Calculated properties

Calculations on a freestanding rutile-type SnO₂ (P42/mnm) nanosheet with (110) faces and a thickness of 6 cation layers (unterminated 2×1 slab cell, 43 Å², 1 Ge replacing Sn, dopants in the middle of the slab) with r2SCAN+rVV10 (remark: not checked against measurements; the k-mesh can miss a band edge) yield an ionization potential (IP) at the face with the higher vacuum level of 7.82 eV, an ionisation potential referenced to the lower of the two faces' vacuum levels of 7.74 eV, a χ (face with higher E_vac) of 6.49 eV, an EEA on the low-vacuum-level side of the slab of 6.42 eV and a theoretical band gap (counting any surface states) of 1.33 eV. With r2SCAN+rVV10, we obtain for a free-standing (011) film of 8 cation layers cut from monoclinic (P21/c) Hf0.5Zr0.5O2 (Hf and Zr in alternate planes, with 1 × (O added as a peroxide) on each face per 38 Å² cell) (remark: the same calculation in HSE06 missed its lab check; the k-mesh can miss a band edge) an ionization energy from the bulk VBM at the surface with the higher vacuum level of 7.62 eV and a depth of the bulk valence band maximum below the lower of the two surface vacuum levels of 7.47 eV. With r2SCAN+rVV10, we obtain for a polar o-phase (Pca21) HfO₂ (111) film with 5 layers of metal ions and vacuum on both sides (polar c axis, coverage of 3 HCl per 45 Å² on each face) (remark: not checked against measurements; sensitive to the arrangement of H; the k-mesh can miss a band edge) an ionisation potential at the positive polar surface of 5.59 eV, a χ (P⁺ surface) of 3.01 eV and a theoretical band gap (counting any surface states) of 2.58 eV. With r2SCAN+rVV10, we obtain for a free-standing (-111) film of 6 cation layers cut from monoclinic (P21/c) ZrO2 (with 2 H2O taken up on each face, doped with 1 Ge for Zr per 44 Å² cell, dopants in the middle layers) (remark: not checked against measurements; sensitive to the arrangement of H; the k-mesh can miss a band edge) an average ionization potential of the two surfaces of 6.54 eV, an EA (average of both surfaces) of 2.50 eV and a theoretical band gap (counting any surface states) of 4.04 eV. With one-shot HSE06 on r2SCAN+rVV10 orbitals and geometries, we obtain for a freestanding rutile-type TiO₂ (P42/mnm) nanosheet with (100) faces and a thickness of 6 cation layers (each face: 1 O sites substituted by 2 Cl per site, 2×2 cell, 54 Å²) (remark: this method missed its lab check; the k-mesh can miss a band edge) a bulk-referenced ionization potential (average of the two surfaces) of 8.73 eV. Calculations on a free-standing (-111) film of 6 cation layers cut from monoclinic (P21/c) HfO2 (with 2 H2O taken up on each face, doped with 2 Y for Hf and 1 O vacancy per 44 Å² cell, dopants in the second cation layer) with r2SCAN+rVV10 (remark: not checked against measurements; sensitive to the arrangement of H; the k-mesh can miss a band edge) yield a dopant-side surface ionization potential of 6.42 eV, a far-side ionization potential (IP) of 6.50 eV, an electron affinity (EA) at the face closest to the dopants of 1.84 eV, an EA (far face) of 1.92 eV and a theoretical band gap (counting any surface states) of 4.58 eV. Calculations on a free-standing (111) film of 5 cation layers cut from cubic P-43m ZrO2 (at -4.5% biaxial strain, bare, held to its symmetry) with r2SCAN+rVV10 (remark: not checked against measurements; keeps its phase only while its symmetry is held; the k-mesh can miss a band edge) yield an ionisation potential at the positive polar surface of 7.64 eV, an ionization potential (IP) of the negative polar face of 7.27 eV, a χ (P⁺ surface) of 3.24 eV, an electron affinity of the negative polar surface of 2.87 eV and a theoretical band gap (counting any surface states) of 4.40 eV. With r2SCAN+rVV10, we obtain for the 2-cation-layer free-standing (0001) slab of hexagonal wurtzite AlN (P63mc) (2×2 slab, positive and negative faces covered with OH⁻ and H⁺, respectively, at 3 per 33 Å² each) (remark: the same calculation in HSE06 missed its lab check; it may have no barrier to the lower form; sensitive to the arrangement of H; only metastable; the k-mesh can miss a band edge) an ionization energy from the bulk VBM at the positive polar surface of 6.97 eV and an ionization energy from the bulk VBM at the negative polar surface of 4.84 eV. Calculations on a free-standing (001) slab of monoclinic (P21/c) ZrO₂ with 6 cation layers (p(2×1), clean surfaces, 1 substitutional Zn at Zr sites with 1 O vacancy per 54 Å² cell, dopants in the middle of the film) with one-shot HSE06 on r2SCAN+rVV10 orbitals and geometries (remark: not checked against measurements; the doped film is only metastable; the k-mesh can miss a band edge) yield an ionization potential (IP) at the face with the higher vacuum level of 8.87 eV, an ionisation potential referenced to the lower of the two faces' vacuum levels of 8.64 eV, a χ (face with higher E_vac) of 3.69 eV, an EEA on the low-vacuum-level side of the slab of 3.47 eV and a theoretical band gap (counting any surface states) of 5.17 eV. Calculations on a free-standing (001) film of 6 cation layers cut from polar orthorhombic (Pca21) ZrO2 (polar axis c, 1×2 cell, with 2 × (OH⁻ added on the positive face and H⁺ added on the negative face), doped with 1 Y for Zr and 1 interstitial H per 53 Å² cell, dopants in the outermost cation layer at the polarization's positive face) with one-shot HSE06 on r2SCAN+rVV10 orbitals and geometries (remark: not checked against measurements; includes a lasting rearrangement of the host; sensitive to the arrangement of H; the k-mesh can miss a band edge) yield an ionisation potential at the positive polar surface of 7.00 eV, an ionization potential (IP) of the negative polar face of 6.58 eV, a χ (P⁺ surface) of 1.72 eV, an electron affinity of the negative polar surface of 1.30 eV and a theoretical band gap (counting any surface states) of 5.28 eV. Calculations on a free-standing (11-20) film of 9 cation layers cut from hexagonal (P-3m1) La2O3 (indexed on a 3.9 × 3.9 × 6.1 Å cell, bare) with r2SCAN+rVV10 (remark: not checked against measurements; the k-mesh can miss a band edge) yield an average ionization potential of the two surfaces of 4.08 eV, an EA (average of both surfaces) of 0.91 eV and a theoretical band gap (counting any surface states) of 3.17 eV. Calculations on a free-standing (111) film of 6 cation layers cut from monoclinic (P21/c) Hf0.5Zr0.5O2 (Hf and Zr in alternate planes, bare, doped with 1 Ge for Hf per 49 Å² cell, dopants in the outermost cation layer) with one-shot HSE06 on r2SCAN+rVV10 orbitals and geometries (remark: not checked against measurements; includes a lasting rearrangement of the host; the k-mesh can miss a band edge) yield a dopant-side surface ionization potential of 8.19 eV, a far-side ionization potential (IP) of 7.81 eV, an electron affinity (EA) at the face closest to the dopants of 2.86 eV, an EA (far face) of 2.48 eV and a theoretical band gap (counting any surface states) of 5.33 eV. Calculations on a free-standing (1̄11) slab of monoclinic (P21/c) Hf₀.₅Zr₀.₅O₂ with 6 cation layers (Hf and Zr in alternate planes, bare, doped with 1 Ta for Hf and 1 N for O per 44 Å² cell, dopants in the second cation layer) with r2SCAN+rVV10 (remark: not checked against measurements; the k-mesh can miss a band edge) yield a dopant-side surface ionization potential of 6.91 eV, a far-side ionization potential (IP) of 6.83 eV, an electron affinity (EA) at the face closest to the dopants of 3.01 eV, an EA (far face) of 2.93 eV and a theoretical band gap (counting any surface states) of 3.90 eV. With r2SCAN+rVV10, we obtain for a free-standing (001) slab of monoclinic (P21/c) Hf₀.₅Zr₀.₅O₂ with 6 cation layers (layer-ordered Hf/Zr, (2×1) surface cell, no adsorbates, 2 Y on Hf sites with 1 O vacancy per 53 Å² cell, dopants in the first cation layer on the face with the lower pre-doping vacuum level) (remark: not checked against measurements; the k-mesh can miss a band edge) an ionization potential, face with the higher vacuum level before doping of 7.83 eV, a vacuum level minus VBM at the face whose vacuum level was lower before doping of 6.66 eV, a χ at the face whose vacuum level was higher before doping of 3.76 eV, a χ at the face whose vacuum level was lower before doping of 2.59 eV and a theoretical band gap (counting any surface states) of 4.07 eV. Calculations on a free-standing 6-cation-layer film of hexagonal P-3m1 La₂O₃ with (0001) faces (indexed on a 3.9 × 3.9 × 6.1 Å cell, 2×2 supercell, clean, 1 Al substituting for La per 53 Å² cell in the outermost cation layer) with r2SCAN+rVV10 (remark: not checked against measurements; includes a lasting rearrangement of the host; the k-mesh can miss a band edge) yield a dopant-side surface ionization potential of 4.36 eV, a far-side ionization potential (IP) of 5.73 eV, an electron affinity (EA) at the face closest to the dopants of 2.02 eV, an EA (far face) of 3.39 eV and a theoretical band gap (counting any surface states) of 2.34 eV. Calculations on the 6-cation-layer free-standing (101̄0) slab of hexagonal wurtzite ZnO (P63mc) (2×1 cell, bare, 1 Be_Zn per 34 Å² cell, dopants in the second cation layer) with one-shot HSE06 on r2SCAN+rVV10 orbitals and geometries (remark: not checked against measurements; the k-mesh can miss a band edge) yield a dopant-side surface ionization potential of 7.06 eV, a far-side ionization potential (IP) of 7.00 eV, an electron affinity (EA) at the face closest to the dopants of 4.55 eV, an EA (far face) of 4.49 eV and a theoretical band gap (counting any surface states) of 2.51 eV. With one-shot HSE06 on r2SCAN+rVV10 orbitals and geometries, we obtain for a free-standing (101) film of 6 cation layers cut from tetragonal (P42/nmc) ZrO2 (indexed on a 3.6 × 3.6 × 5.2 Å cell, bare, doped with 2 In for Zr and 1 O vacancy per 45 Å² cell, dopants in the middle layers) (remark: not checked against measurements; the doped film is only metastable; the k-mesh can miss a band edge) an ionization potential (IP) at the face with the higher vacuum level of 7.90 eV, an ionisation potential referenced to the lower of the two faces' vacuum levels of 7.58 eV, a χ (face with higher E_vac) of 2.78 eV, an EEA on the low-vacuum-level side of the slab of 2.46 eV and a theoretical band gap (counting any surface states) of 5.12 eV. Calculations on the 6-cation-layer free-standing (101̄0) slab of hexagonal wurtzite GaN (P63mc) (2x1 cell, bare film, Y-doped at 1 Ga sites, cell area 33 Å², dopants at the surface cation sites) with one-shot HSE06 on r2SCAN+rVV10 orbitals and geometries (remark: not checked against measurements; the k-mesh can miss a band edge) yield a dopant-side surface ionization potential of 4.22 eV, a far-side ionization potential (IP) of 6.51 eV, an electron affinity (EA) at the face closest to the dopants of 1.65 eV, an EA (far face) of 3.94 eV and a theoretical band gap (counting any surface states) of 2.57 eV. Calculations on a substrate-free (100) film of beta-Ga₂O₃ (C2/m) made up of 6 cationic layers (1 indium in place of gallium per 35 Å² cell, second cation layer, clean surfaces, 2×1, Miller indices from a 12.2×3.0×5.8 Å cell) with r2SCAN+rVV10 (remark: not checked against measurements; the k-mesh can miss a band edge) yield a dopant-side surface ionization potential of 7.18 eV, a far-side ionization potential (IP) of 7.35 eV, an electron affinity (EA) at the face closest to the dopants of 4.41 eV, an EA (far face) of 4.58 eV and a theoretical band gap (counting any surface states) of 2.77 eV. With r2SCAN+rVV10, we obtain for a free-standing (-111) film of 6 cation layers cut from monoclinic (P21/c) Hf0.5Zr0.5O2 (Hf and Zr in alternate planes, bare, doped with 1 La for Hf and 1 F for O per 44 Å² cell, dopants in the second cation layer) (remark: not checked against measurements; the k-mesh can miss a band edge) a dopant-side surface ionization potential of 7.07 eV, a far-side ionization potential (IP) of 6.60 eV, an electron affinity (EA) at the face closest to the dopants of 3.34 eV, an EA (far face) of 2.87 eV and a theoretical band gap (counting any surface states) of 3.73 eV. Calculations on a free-standing (001) slab of monoclinic (P21/c) HfO₂ with 6 cation layers (p(2×1), clean surfaces, 2 substitutional Nd at Hf sites with 1 O vacancy per 53 Å² cell, dopants in the middle of the film) with one-shot HSE06 on r2SCAN+rVV10 orbitals and geometries (remark: not checked against measurements; the doped film is only metastable; the k-mesh can miss a band edge; 4f levels left out) yield an ionization potential (IP) at the face with the higher vacuum level of 8.20 eV, an ionisation potential referenced to the lower of the two faces' vacuum levels of 7.61 eV, a χ (face with higher E_vac) of 3.36 eV, an EEA on the low-vacuum-level side of the slab of 2.77 eV and a theoretical band gap (counting any surface states) of 4.84 eV. Calculations on the 7-cation-layer free-standing (0001) slab of hexagonal wurtzite ZnO (P63mc) (2×2 cell, with 2 × (OH⁻ added on the positive face and H⁺ added on the negative face), doped with 1 Ga for Zn and 1 N for O per 36 Å² cell, dopants in the middle layers) with r2SCAN+rVV10 (remark: not checked against measurements; sensitive to the arrangement of H; the k-mesh can miss a band edge) yield an ionisation potential at the positive polar surface of 3.86 eV, an ionization potential (IP) of the negative polar face of 4.51 eV, a χ (P⁺ surface) of 2.85 eV, an electron affinity of the negative polar surface of 3.49 eV and a theoretical band gap (counting any surface states) of 1.02 eV. Calculations on a free-standing (101) film of 6 cation layers cut from tetragonal (P42/nmc) HfO2 (indexed on a 3.6 × 3.6 × 5.2 Å cell, with 2 H2O taken up on each face, doped with 1 La for Hf and 1 interstitial H per 45 Å² cell, dopants in the middle layers) with r2SCAN+rVV10 (remark: not checked against measurements; sensitive to the arrangement of H; the k-mesh can miss a band edge) yield an ionization potential, face with the higher vacuum level before doping of 6.91 eV, a vacuum level minus VBM at the face whose vacuum level was lower before doping of 6.05 eV, a χ at the face whose vacuum level was higher before doping of 3.02 eV, a χ at the face whose vacuum level was lower before doping of 2.16 eV and a theoretical band gap (counting any surface states) of 3.89 eV. Calculations on a free-standing (1̄11) slab of monoclinic (P21/c) HfO₂ with 6 cation layers (H₂O-covered faces (2 per face), doped with 2 Gd on Hf sites and 1 O vacancy per 44 Å² cell, dopants at the film center) with one-shot HSE06 on r2SCAN+rVV10 orbitals and geometries (remark: not checked against measurements; sensitive to the arrangement of H; the k-mesh can miss a band edge; 4f levels left out) yield an ionization potential (IP) at the face with the higher vacuum level of 7.32 eV, an ionisation potential referenced to the lower of the two faces' vacuum levels of 6.76 eV, a χ (face with higher E_vac) of 2.20 eV, an EEA on the low-vacuum-level side of the slab of 1.64 eV and a theoretical band gap (counting any surface states) of 5.12 eV. With r2SCAN+rVV10, we obtain for a polar o-phase (Pca21) ZrO₂ (010) film with 6 layers of metal ions and vacuum on both sides (polar c axis, 2×1 surface cell (54 Å²), unpassivated, 2 La_Zr + 1 V_O per cell, La in the subsurface (second) cation layer) (remark: not checked against measurements; the k-mesh can miss a band edge) a dopant-side surface ionization potential of 7.34 eV, a far-side ionization potential (IP) of 8.00 eV, an electron affinity (EA) at the face closest to the dopants of 3.31 eV, an EA (far face) of 3.97 eV and a theoretical band gap (counting any surface states) of 4.03 eV. Calculations on a free-standing Hf₀.₅Zr₀.₅O₂ slab (parent phase: tetragonal P42/nmc, orientation: (101), cation layers: 6) (indexed on the 3.6 × 3.6 × 5.2 Å cell, Hf and Zr in alternate planes, clean, 2 Sc-for-Hf substitution and 1 O vacancy per surface cell of 45 Å², dopants in the middle layers) with r2SCAN+rVV10 (remark: not checked against measurements; the doped film is only metastable; the k-mesh can miss a band edge) yield an ionization potential (IP) at the face with the higher vacuum level of 7.15 eV, an ionisation potential referenced to the lower of the two faces' vacuum levels of 6.78 eV, a χ (face with higher E_vac) of 2.90 eV, an EEA on the low-vacuum-level side of the slab of 2.54 eV and a theoretical band gap (counting any surface states) of 4.24 eV.